According to r2SCAN+rVV10, amorphous germanium-selenium (33 at.% Ge and 67 at.% Se) (remark: a learned potential made the glass; this method failed its lab check; its conductivities tend to be low) has a Allen-Feldman thermal conductivity (100 K) of 0.135 W/(m K), a Allen-Feldman thermal conductivity (150 K) of 0.146 W/(m K), a Allen-Feldman thermal conductivity (200 K) of 0.151 W/(m K), a Allen-Feldman thermal conductivity (250 K) of 0.154 W/(m K), a Allen-Feldman thermal conductivity (400 K) of 0.157 W/(m K) and a Allen-Feldman thermal conductivity (500 K) of 0.158 W/(m K).

At the r2SCAN+rVV10 level, a-Si15.6B11Ca6.1Y5.3O61.9 (remark: a learned potential made the glass; this method failed its lab check; its conductivities tend to be low) shows a Allen-Feldman thermal conductivity (100 K) of 0.400 W/(m K), a Allen-Feldman thermal conductivity (150 K) of 0.527 W/(m K), a Allen-Feldman thermal conductivity (200 K) of 0.611 W/(m K), a Allen-Feldman thermal conductivity (250 K) of 0.669 W/(m K), a Allen-Feldman thermal conductivity (400 K) of 0.773 W/(m K) and a Allen-Feldman thermal conductivity (500 K) of 0.812 W/(m K).

At the r2SCAN+rVV10 level, a-Zr22Ti11.3O66.7 (remark: a learned potential made the glass; this method failed its lab check; its conductivities tend to be low) shows a Allen-Feldman thermal conductivity (600 K) of 1.25 W/(m K).

At the r2SCAN+rVV10 level, amorphous germanium-antimony-selenium (10 at.% Ge, 23 at.% Sb and 67 at.% Se) (remark: a learned potential made the glass; this method failed its lab check; its conductivities tend to be low) shows a Allen-Feldman thermal conductivity (600 K) of 0.151 W/(m K).

At the r2SCAN+rVV10 level, amorphous germanium-silicon-tellurium-sulfur (44 at.% Ge, 13 at.% Si, 13 at.% Te and 30 at.% S) (remark: a learned potential made the glass; this method failed its lab check; its conductivities tend to be low) shows a Allen-Feldman thermal conductivity (100 K) of 0.187 W/(m K), a Allen-Feldman thermal conductivity (150 K) of 0.206 W/(m K), a Allen-Feldman thermal conductivity (200 K) of 0.214 W/(m K), a Allen-Feldman thermal conductivity (250 K) of 0.219 W/(m K), a Allen-Feldman thermal conductivity (400 K) of 0.224 W/(m K) and a Allen-Feldman thermal conductivity (500 K) of 0.226 W/(m K).

At the r2SCAN+rVV10 level, amorphous gallium-germanium-tellurium (30 at.% Ga, 38 at.% Ge and 32 at.% Te) (remark: a learned potential made the glass; this method failed its lab check; its conductivities tend to be low) shows a Allen-Feldman thermal conductivity (600 K) of 0.228 W/(m K).

According to r2SCAN+rVV10, amorphous germanium-arsenic-tellurium-selenium (11 at.% Ge, 11 at.% As, 16 at.% Te and 62 at.% Se) (remark: a learned potential made the glass; this method failed its lab check; its conductivities tend to be low) has a Allen-Feldman thermal conductivity (100 K) of 0.126 W/(m K), a Allen-Feldman thermal conductivity (150 K) of 0.132 W/(m K), a Allen-Feldman thermal conductivity (200 K) of 0.134 W/(m K), a Allen-Feldman thermal conductivity (250 K) of 0.136 W/(m K), a Allen-Feldman thermal conductivity (400 K) of 0.137 W/(m K) and a Allen-Feldman thermal conductivity (500 K) of 0.138 W/(m K).

According to r2SCAN+rVV10, amorphous arsenic-tellurium (46 at.% As and 54 at.% Te) (remark: a learned potential made the glass; this method failed its lab check; its conductivities tend to be low) has a Allen-Feldman thermal conductivity (600 K) of 0.132 W/(m K).

According to r2SCAN+rVV10, amorphous Zr53Hf32Si15 oxynitride with 38% N (remark: a learned potential made the glass; this method failed its lab check; its conductivities tend to be low) has a Allen-Feldman thermal conductivity (100 K) of 0.409 W/(m K), a Allen-Feldman thermal conductivity (150 K) of 0.574 W/(m K), a Allen-Feldman thermal conductivity (200 K) of 0.699 W/(m K), a Allen-Feldman thermal conductivity (250 K) of 0.789 W/(m K), a Allen-Feldman thermal conductivity (400 K) of 0.937 W/(m K) and a Allen-Feldman thermal conductivity (500 K) of 0.984 W/(m K).

According to r2SCAN+rVV10, a-Si21.2Ba9.5Zr5.8O63.5 (remark: a learned potential made the glass; this method failed its lab check; its conductivities tend to be low) has a Allen-Feldman thermal conductivity (600 K) of 0.649 W/(m K).

At the r2SCAN+rVV10 level, a-Hf24.2Al13.6O49.2N13.1 (remark: a learned potential made the glass; this method failed its lab check; its conductivities tend to be low) shows a Allen-Feldman thermal conductivity (600 K) of 0.998 W/(m K).

At the r2SCAN+rVV10 level, a-Hf10.6Ti9.2Zr9.2Y5.1O65.8 (remark: a learned potential made the glass; this method failed its lab check; its conductivities tend to be low) shows a Allen-Feldman thermal conductivity (600 K) of 1.12 W/(m K).

According to r2SCAN+rVV10, amorphous germanium-arsenic-tellurium (15 at.% Ge, 16 at.% As and 69 at.% Te) (remark: a learned potential made the glass; this method failed its lab check; its conductivities tend to be low) has a Allen-Feldman thermal conductivity (100 K) of 0.122 W/(m K), a Allen-Feldman thermal conductivity (150 K) of 0.126 W/(m K), a Allen-Feldman thermal conductivity (200 K) of 0.127 W/(m K), a Allen-Feldman thermal conductivity (250 K) of 0.128 W/(m K), a Allen-Feldman thermal conductivity (400 K) of 0.129 W/(m K) and a Allen-Feldman thermal conductivity (500 K) of 0.129 W/(m K).

At the r2SCAN+rVV10 level, amorphous Sb25Ge21Se54 (remark: a learned potential made the glass; this method failed its lab check; its conductivities tend to be low) shows a Allen-Feldman thermal conductivity (600 K) of 0.162 W/(m K).

According to r2SCAN+rVV10, a-Si18.5B16.7Li1.9O63 (remark: a learned potential made the glass; the cells have voids; this method failed its lab check; its conductivities tend to be low) has a Allen-Feldman thermal conductivity (100 K) of 0.381 W/(m K), a Allen-Feldman thermal conductivity (150 K) of 0.522 W/(m K), a Allen-Feldman thermal conductivity (200 K) of 0.625 W/(m K), a Allen-Feldman thermal conductivity (250 K) of 0.704 W/(m K), a Allen-Feldman thermal conductivity (400 K) of 0.856 W/(m K) and a Allen-Feldman thermal conductivity (500 K) of 0.917 W/(m K).

At the r2SCAN+rVV10 level, a-Hf28.1Mg7.9O64 (remark: a learned potential made the glass; this method failed its lab check; its conductivities tend to be low) shows a Allen-Feldman thermal conductivity (100 K) of 0.407 W/(m K), a Allen-Feldman thermal conductivity (150 K) of 0.572 W/(m K), a Allen-Feldman thermal conductivity (200 K) of 0.698 W/(m K), a Allen-Feldman thermal conductivity (250 K) of 0.790 W/(m K), a Allen-Feldman thermal conductivity (400 K) of 0.938 W/(m K) and a Allen-Feldman thermal conductivity (500 K) of 0.983 W/(m K).